PET-OMat-S (machine-learned potential) predicts that orthorhombic Co5Pd3 in Pmm2 has a bulk modulus of 154 GPa. PET-OMat-S (machine-learned potential) gives monoclinic FePd4Co4 in C2/m a bulk modulus of 143 GPa. DFT (r2SCAN) gives tetragonal TaAg2Al5 in I4/mmm a bulk modulus of 103 GPa. DFT (r2SCAN) gives HfSnO4 in Cmmm a bulk modulus of 220 GPa. DFT (r2SCAN) gives cubic LiCu3 in Pm-3m a bulk modulus of 108 GPa. DFT (PBEsol) predicts that cubic Ir2CdGa in Fm-3m has a bulk modulus of 224 GPa. DFT (PBEsol) gives rhombohedral Ag6Cu in R-3 a bulk modulus of 123 GPa. EAM (force field) gives monoclinic Fe3Au8 in C2/m a bulk modulus of 180 GPa. DFT (PBEsol) gives hexagonal TiNi7 in P-6m2 a bulk modulus of 221 GPa. DFT (r2SCAN) predicts that orthorhombic Rh2Pd7 in Fmmm (remark: doubtful) has a bulk modulus of 192 GPa. SevenNet-l3i5 (machine-learned potential) predicts that rhombohedral SrNiCuSi in R3m has a bulk modulus of 64 GPa. PET-MAD-S 1.6 (machine-learned potential) predicts that tetragonal YHg2Al2 in I4/mmm has a bulk modulus of 90 GPa. PET-OMat-S (machine-learned potential) gives BeCAs2 in I-42d a bulk modulus of 91 GPa. PET-OMat-S (machine-learned potential) gives hexagonal CoWSb2 in P63/mmc a bulk modulus of 134 GPa. MACE-MPA-0 (machine-learned potential) predicts that ZrRu2Si3 in I4/mmm has a bulk modulus of 142 GPa. SevenNet-0 (machine-learned potential) predicts that cubic Cs2KAgF6 in Fm-3m (remark: doubtful: the cell is unstable against strain in DFT) has a bulk modulus of 29 GPa. DFT (r2SCAN) gives tetragonal SrLa2S2F4 in I4/mmm a bulk modulus of 92 GPa. SevenNet-l3i5 (machine-learned potential) predicts that orthorhombic Ta5WNb6 in Immm has a bulk modulus of 193 GPa. PET-OMat-S (machine-learned potential) gives tetragonal Ag2CoSiTe4 in I-4 (remark: not the ground state) a bulk modulus of 45 GPa. PET-MAD-S 1.6 (machine-learned potential) predicts that tetragonal Rh4Zn3Sn in I4/mmm has a bulk modulus of 173 GPa. rev-vdW-DF2 gives rhombohedral ScInSe3 in R3m (on the lattice of YInSe3) a bulk modulus of 20 GPa. PET-OMAD-S+D3(BJ) (machine-learned potential) predicts that monoclinic SnBr2I2 in C2/c has a bulk modulus of 11 GPa. DFT (PBEsol) predicts that cubic Co7Cu in Fm-3m has a bulk modulus of 234 GPa. N12 predicts that cubic LiVPtZn in F-43m has a bulk modulus of 149 GPa.